DFT results

When lithium on a lattice site in cubic diamond (carbon) (charge -1, spin 1, about Cs symmetry, nucleus: C with 4 C at 1.49 to 1.55 Å, 1.49 Å from the atom with the most spin, mean of 2 alike) is calculated with DD-PBE0 on HSE06 geometries, the ¹³C Fermi contact term a is -6.96 MHz, the ¹³C anisotropic hyperfine parameter b (A∥ = a + 2b) is 0.93 MHz and the net unpaired spin inside the atomic Voronoi polyhedron is 0.001 electrons. We ran hybrid DFT (HSE06) on Be on Si's site next to vanadium (V, which isn't a vacancy) on Si's site in 4H-SiC in P63mc (4H polytype, charge 0, spin 1/2, on the hexagonal site of Si and the quasi-cubic site of Si, about C1 symmetry, nucleus: C with 1 Be at 1.82 Å and 3 Si at 1.85 to 1.87 Å, 3.19 Å from the atom with the most spin) and found that its ¹³C Fermi contact term a is 15.4 MHz, its ¹³C anisotropic hyperfine parameter b (A∥ = a + 2b) is 8.02 MHz, its net unpaired spin inside the atomic Voronoi polyhedron is 0.073 electrons, its spin-up minus spin-down s occupation in the atom's PAW sphere is 0.004 electrons and its PAW-sphere p spin population of the atom is 0.044 electrons.